| Crystal | Functional | Remark | Result |
|---|---|---|---|
| film of Nb3Rh on CdS(0001) | r2SCAN | - | interface energy -0.18 J/m² |
| Immm Na2PtO2(001) on F-43m AgI(110) | r2SCAN+rVV10 with HSE06 band edges | - | valence offset (film less substrate) 0.61 eV; conduction offset (film less substrate) 1.53 eV |
| film of HfC on CdSe(0001) | r2SCAN with HSE06 band edges | this method failed a lab check: a barrier's change between two contacts on one III–V crystal; this method failed a lab check: a barrier's change between two nitrides or other such compounds on Si or Ge | electron barrier -0.25 eV; hole barrier 1.66 eV |
| interface of In0.625Ga0.375As0.5625P0.4375 with In0.8125Al0.1875As0.25P0.75, coherently strained to (001)-oriented InP | HSE06 + SOC | - | electron barrier from the first layer into the second 0.291 eV; hole barrier from the first layer into the second 0.258 eV; calculated first layer's gap 0.915 eV; calculated second layer's gap 1.464 eV |
| ZnO(10-10)/rhombohedral Al2O3(01-12) junction | r2SCAN+rVV10 | - | work of separation 1.39 J/m²; shortest distance across 1.86 Å; interface dipole 0.36 eV |
| P63/mmc Ti(10-10) on P212121 Rb2S5(001) | r2SCAN+rVV10 with HSE06 band edges | this method failed a lab check: a barrier's change between two metals on one substrate | electron barrier 1.19 eV; hole barrier 1.57 eV |
| Cu2HgSiS4(110) deposited on ZnGeN2(100) | r2SCAN+rVV10 with HSE06 band edges | - | valence offset (film less substrate) 1.10 eV; conduction offset (film less substrate) -0.53 eV |
| P212121 BaSiO3(001) on Pm-3m CsPbCl3(100) | r2SCAN+rVV10 with HSE06 band edges | - | valence offset (film less substrate) -2.26 eV |
| HfSiO4(101)/CaBr2(010) junction | r2SCAN+rVV10 | - | work of separation 1.28 J/m²; shortest distance across 2.33 Å; interface dipole -1.87 eV |
| TaO2(100)/Lu2O3(110) junction | r2SCAN+rVV10 | this method failed a lab check: work of separation | work of separation 2.16 J/m² |
| Ama2 Sr2SnS4(100) on P42/mnm GeO2(100) | r2SCAN+rVV10 with HSE06 band edges | - | valence offset (film less substrate) 3.41 eV; conduction offset (film less substrate) 3.25 eV |
| WSi2N4 monolayer contacted by Pd(110) | r2SCAN+rVV10 with HSE06 band edges | this method failed a lab check: a barrier's change between two contacts, against spectra | electron barrier 1.042 eV; hole barrier 1.652 eV |